We ran r²SCAN+D3(BJ) on a substitutional B impurity at the Te site ($\mathrm{B_{Te}}$) in CdI2-type PdTe$_{2}$ (on 1 of 18 sublattice sites) and found that its D(E) averaged from about 0.4 eV below to about 0.4 eV above E$_{F}$ is 0.439 states/eV per atom.
We ran r²SCAN+SOC on a substitutional Al impurity at the Mg site ($\mathrm{Al_{Mg}}$) in MgWRh$_{6}$ in P4/mmm (on 1 of 4 sublattice sites) and found that its substitution energy E$_{sub}$ is -1.14 eV.
When neutral N at an interstitial site ($\mathrm{N_{i}}$) in Ir$_{3}$Ni$_{4}$ in I4/mmm (35-atom simulation cell) is calculated with rev-vdW-DF2, the D(E) averaged from about 0.4 eV below to about 0.4 eV above E$_{F}$ is 1.397 states/eV per atom.
When a nanosheet of HfTeSe$_{4}$ in P2/m (4-layer stack) is calculated with r²SCAN+D3(BJ), the cleavage energy is 0.33 J/m².
We ran PBEsol+SOC on a substitutional Pt impurity at the Ni site ($\mathrm{Pt_{Ni}}$) in Fe$_{3}$Ni in Pm-3n (doped with 25% platinum) and found that its D(E) averaged from about 0.4 eV below to about 0.4 eV above E$_{F}$ is 0.959 states/eV per atom, its total magnetic moment per cell is 34.1 μ_B, its maximum spin magnetic moment on a single atom is 2.620 μ_B and its largest absolute orbital contribution to an atom's magnetic moment is 0.080 μ_B.
When a substitutional Sc impurity at the Zr site ($\mathrm{Sc_{Zr}}$) in ZrNbCo$_{4}$ in F-43m (on 1 of 4 sublattice sites) is calculated with HSE03, the D(E) averaged from about 0.4 eV below to about 0.4 eV above E$_{F}$ is 0.660 states/eV per atom, the spin polarisation in the vicinity of the Fermi level is 30.35 %, the total magnetic moment per cell is 21.52 μ_B and the maximum spin magnetic moment on a single atom is 1.870 μ_B.
When PdSe$_{6}$I$_{2}$ in P-1 is calculated with HSE03, the calculated band gap is 1.43 eV.
When ordered Zn$_{0.5}$Cd$_{1.5}$As$_{2}$O$_{7}$ in P1 is calculated with r2SCAN, the density ρ is 5.258 g cm⁻³, the mean nearest-neighbor separation is 1.778 angstrom, the unit-cell parameter a is 4.846 angstrom, the b-axis lattice constant is 5.650 angstrom, the c-axis length is 11.25 angstrom and the mean Zn–neighbor distance (5 nearest neighbors) is 2.096 angstrom.
When the HfPd$_{6}$Zn$_{5}$(010) surface in Cmmm (12.0 Å slab) is calculated with rev-vdW-DF2, the work function φ is 4.55 eV.
We ran PBEsol on a (001)-oriented film of Co$_{3}$PtNi$_{2}$ (around 10 angstroms thick, outermost cobalt swapped out for copper) and found that its work function φ is 4.88 eV.
We ran LDA on ScHCl in R-3m and found that its calculated band gap is 0.00 eV.
We ran r2SCAN on a substitutional W impurity at the Ti site ($\mathrm{W_{Ti}}$) in Ti$_{4}$Cu$_{3}$O$_{12}$ in Im-3 (on 1 of 8 sublattice sites) and found that its unit-cell parameter a is 7.333 angstrom, its average of the 6 shortest interatomic distances from the doping site is 1.922 angstrom and its volume change per atom is 0.911 %.
When zircon-type ScVO$_{4}$ in I4$_{1}$/amd is calculated with r2SCAN, the c$_{44}$ is 32.85 GPa, the Poisson's ratio (Hill) is 0.357, the longitudinal sound speed in the polycrystalline material is 7.889 km/s, the shear sound speed (polycrystalline) is 3.723 km/s and the Debye temperature from elastic wave velocities is 547.7 K.
We ran MACE-MPA-0 (machine-learned potential) on Ni substituting for Al in ScAl2Si in P4/mmm (1 in 16) and found that its substitution energy E$_{sub}$ is -0.83 eV.
When Hf3Zr2Mn in Cmmm is calculated with MACE-MPA-0 (machine-learned potential), the formation energy per atom is -0.02 eV per atom.
When a (110)-oriented film of Ti$_{2}$CO (around 8 angstroms thick, outermost titanium swapped out for nickel) is calculated with PBEsol, the mean nearest-neighbor separation is 1.890 angstrom, the thickness d from the bottommost to the topmost atom is 6.268 angstrom and the nearest-neighbour separation between a substitutional atom and the host film is 1.766 angstrom.
When a substitutional In impurity at the Zn site ($\mathrm{In_{Zn}}$) (site 1 of 2) in ordered Mg$_{0.2}$Zn$_{0.8}$ in C2/m (on 1 of 24 sublattice sites) is calculated with r²SCAN-L (remark: doubtful), the D(E) averaged from about 0.4 eV below to about 0.4 eV above E$_{F}$ is 0.302 states/eV per atom.
When the RuCuZn$_{2}$(11-20) surface in R-3m (13.4 Å slab) is calculated with HSEsol, the D(E) averaged from about 0.2 eV below to about 0.2 eV above E$_{F}$ is 0.311 states/eV per atom.
We ran optPBE-vdW on neutral antisite Se on the Sn sublattice ($\mathrm{Se_{Sn}}$) (next to 1 S and 5 Se) in ordered Sn$_{0.5}$Ge$_{0.5}$S$_{0.25}$Se$_{1.75}$ in Pm (24-site supercell, all Δμ = 0 relative to the elemental phases) (remark: doubtful: it includes the strain energy of another functional's geometry) and found that its E$_{f}$ is 1.37 eV.
When a (10-10)-oriented film of ScZr$_{2}$Zn$_{6}$ (~13 Å thick ({11-20} of the parent hexagonal lattice), outermost Zn replaced by Li) is calculated with HISS, the D(E) averaged from about 0.2 eV below to about 0.2 eV above E$_{F}$ is 0.734 states/eV per atom.
When the (010) Ga2SSeTe surface in Cm (9.7 Å film) is calculated with MS1, the calculated band gap is 1.98 eV.
We ran r²SCAN+rVV10 on Sr$_{2}$Ag$_{2}$In in C2/c and found that its D(E) averaged from about 0.2 eV below to about 0.2 eV above E$_{F}$ is 0.597 states/eV per atom.
We ran HSE06+D3(BJ) on a substitutional Si impurity at the S site ($\mathrm{Si_{S}}$) in hexagonal GaS (on 1 of 16 sublattice sites) (remark: doubtful: it includes the strain energy of another functional's geometry) and found that its substitution energy E$_{sub}$ is 3.96 eV.
When In$_{3}$S$_{4}$ in Cmmm is calculated with WC, the calculated band gap is 0.00 eV.
When the Hf$_{2}$Ti$_{2}$N$_{3}$(001) surface in C2/m (15.2 Å slab) is calculated with r²SCAN+rVV10+SOC, the γ$_{surf}$ is 2.45 J/m².
We ran r2SCAN on TbTaO4 in C2/c and found that its V/N is 12.5 Å^3/atom.
We ran r²SCAN+D3(BJ) on Rb$_{2}$CuAuCl$_{6}$ in I4/mmm (remark: doubtful: the gap is so narrow that the bands may be inverted) and found that its direction-averaged hole mass m$_{h}$ (harmonic mean) is 0.281 mₑ.
We ran HSE12s+SOC on the MgZrSb(001) surface in I4/mmm (22.1 Å slab) and found that its calculated band gap is 0.00 eV.
We ran LDA on the (100) surface of LiMgBN2 in I-4m2 (15.1 Å film) and found that its ionization energy is 5.08 eV.
When a neutral vacant Al site ($\mathrm{Vac_{Al}}$) (site 1 of 5) in GaAl$_{5}$N$_{6}$ in Amm2 (48-atom simulation cell) is calculated with PBEsol, the average outward displacement of the defect's nearest neighbors is 0.101 angstrom and the max. displacement of host atoms is 0.310 angstrom.
When a substitutional Sc atom ($\mathrm{Sc_{Ta}}$) in bcc Ta (on 1 of 32 sublattice sites) is calculated with r²SCAN+SOC (remark: doubtful: it includes the strain energy of another functional's geometry), the substitution energy E$_{sub}$ is 0.87 eV.
We ran LDA on a (100)-oriented film of BaPdSn$_{3}$ (around 10 angstroms thick, outermost palladium swapped out for gold) (remark: doubtful) and found that its D(E) averaged from about 0.2 eV below to about 0.2 eV above E$_{F}$ is 0.358 states/eV per atom.